Computed values

a-(PbO)$_{0.5}$(ZrO$_2$)$_{0.5}$ by r2SCAN with HSE06's shift (remark: a learned potential made the glass) => calculated Tauc gap 3.04 eV, refractive index at 633 nm 2.266
amorphous Si72B22Mg6 oxynitride with 36% N by r2SCAN with HSE06's shift (remark: a learned potential made the glass) => calculated Tauc gap 5.43 eV, refractive index at 633 nm 1.702
amorphous Hf72Ti18La10 oxide by r2SCAN with HSE06's shift (remark: a learned potential made the glass) => calculated Tauc gap 4.51 eV, refractive index at 633 nm 2.126
a-(SiO$_2$)$_{0.571}$(B$_2$O$_3$)$_{0.257}$(Al$_2$O$_3$)$_{0.171}$ by r2SCAN with HSE06's shift (remark: a learned potential made the glass) => calculated Tauc gap 7.23 eV, refractive index at 633 nm 1.483
a-Si$_{0.61}$Mg$_{0.39}$O$_{0.98}$N$_{0.42}$ by r2SCAN with HSE06's shift (remark: a learned potential made the glass) => calculated Tauc gap 5.17 eV, refractive index at 633 nm 1.713
amorphous Bi63Pb37 oxide by r2SCAN with HSE06's shift (remark: a learned potential made the glass) => calculated Tauc gap 2.92 eV, refractive index at 633 nm 2.410
a-(Ta$_2$O$_5$)$_{0.204}$(TiO$_2$)$_{0.408}$(Bi$_2$O$_3$)$_{0.112}$(TeO$_2$)$_{0.276}$ by r2SCAN with HSE06's shift (remark: a learned potential made the glass) => calculated Tauc gap 3.88 eV, refractive index at 633 nm 2.267
amorphous Zn57Si23W20 oxide by r2SCAN with HSE06's shift (remark: a learned potential made the glass) => calculated Tauc gap 4.23 eV, refractive index at 633 nm 1.786
amorphous Si63Al22B10Y5 oxynitride with 63% N by r2SCAN with HSE06's shift (remark: a learned potential made the glass) => calculated Tauc gap 4.62 eV, refractive index at 633 nm 1.885
a-(Ta$_2$O$_5$)$_{0.491}$(Nb$_2$O$_5$)$_{0.263}$(GeO$_2$)$_{0.246}$ by r2SCAN with HSE06's shift (remark: a learned potential made the glass) => calculated Tauc gap 4.39 eV, refractive index at 633 nm 2.082